Calculated properties

Compound & Space group & System & Theory & Remark & me* [m_e] \\
\hline
AlScN2 & P3m1, trigonal & - & r2SCAN+rVV10 & - & 0.41 \\
GaAl5P6 & P3m1 & on the lattice of GaAl5As6 & r²SCAN & doubtful & 0.36 \\
Hf2SnSiO8 & I-4m2, tetragonal & (001) biaxial strain, ε = +3% & GGA-PBEsol & - & 0.52 \\
cubic cesium lead tribromide & Pm-3m, cubic & -3% uniaxial strain parallel to [110] & LAK & doubtful: the result may have an error that comes from the set-up or the analysis & 0.26 \\